Calculated properties

We ran r2SCAN+U+rVV10 on SnMoO2F6 (space group Amm2) (temperature: 300) and found that its c-axis lattice thermal conductivity at 300 K from the Boltzmann transport equation with r2SCAN+U is 5.99 W/m·K.

We ran G₀W₀@r2SCAN (with r2SCAN's spin-orbit coupling added) on olivine-type Ca2GeS4 and found that its calculated direct bandgap Eg,dir (G0W0 with SOC) is 4.60 eV and its calculated minimum direct gap minus fundamental gap from G0W0 with spin-orbit coupling is 0.07 eV.

When Mo2P (dimolybdenum phosphide) (space group P-62m) is calculated with r2SCAN meta-GGA, the root-mean-square band velocity at EF is 3.54 10⁵ m/s, the ħω_p,a is 3.16 eV, the plasma energy along the b direction is 3.16 eV and the plasma energy along the c direction is 5.31 eV.

We ran r2SCAN's bands fitted to HSE06's (with spin-orbit coupling) on CuScTe2 (space group P3m1) (temperature: 900, bands: hse06, carriers: electrons, doping: 19) and found that its input bandgap (HSE06+SOC) is 0.72 eV.

When Ba4AlNbO8 (space group Cmmm) is calculated with r2SCAN meta-GGA, the phononic thermal conductivity κph parallel to the crystallographic a axis at 300 K from the BTE at the r2SCAN level is 5.91 W/m·K, the lattice thermal cond. κ_latt ∥ b (T = 300 K, r2SCAN, Boltzmann eq.) is 4.00 W/m·K, the lattice thermal conductivity along the c axis at 300 K (BTE, r2SCAN) is 5.86 W/m·K, the Λ at κ_cum/κL = 0.5 (r2SCAN phonon BTE, 300 K) is 44.8 nm, the κL (avg., isotopically pure, 300 K, r2SCAN-BTE) is 5.27 W/m·K and the proportion of heat-carrying phonon scattering due to four-phonon interactions in an r2SCAN BTE calculation at 300 K is 5.5 %.

We ran r2SCAN meta-GGA on Sc3AgN (space group Pm-3m) and found that its atomic volume is 17.3 Å^3/atom.

When LuAu2ScSe2S2 (space group Pmc21) is calculated with r2SCANh, the atomic volume is 23.1 Å^3/atom.

We ran r2SCAN meta-GGA on Mg3TaN3F (space group Pm-3m) and found that its atomic volume is 10.1 Å^3/atom.